Calculations on substitutional Ti on an Ga site with added H near the amorphous HfO2/amorphous InGa3Zn2O8 interface (at a depth of 3.0 Å in amorphous InGa3Zn2O8 from interface 1) with HSE (remark: one site in one model; shallow levels aren't counted; includes a wider rearrangement of the stack) yield a stable charge across the gap of amorphous InGa3Zn2O8 of 2 e.
With r²SCAN, we obtain for an O vacancy near the interface of amorphous Al2O3 on amorphous InGa3Zn2O8 (0.3 Å into the amorphous InGa3Zn2O8 from interface 1, at a site bonded to 1 Al + 1 Ga + 1 Zn) (remark: one site in one model; shallow levels aren't counted; includes a wider rearrangement of the stack; a lower structure may be missing) a stable charge across the gap of amorphous InGa3Zn2O8 of 2 e.